Calculated properties

With r2SCAN+rVV10, we obtain for the reaction Mg-O-H* + SiH3(NiPr2) → Mg-O-SiH3* + HNiPr2 (next cycle's ligand exchange; following O-H* + MgCp2 → O-Mg(C5H5)* + CpH and then O-Mg(C5H5)* + H2O → O-Mg(OH)* + CpH; the grafted Mg is bonded to two O and one OH of the surface) on α-cristobalite SiO2(101) with 4.9 single silanols per nm² (1.63 nm² cell) (remark: the reference surface relaxed to a lower form; the starting fragment isn't quite the equation's; the surface rearranged as it relaxed) a ZPE correction to the activation energy relative to the adsorbed state of 0.05 eV, a zero-point energy correction to the transition-state energy relative to the separated reactants of 0.05 eV and a ZPE correction to the reaction energy from separated reactants to separated products of 0.02 eV.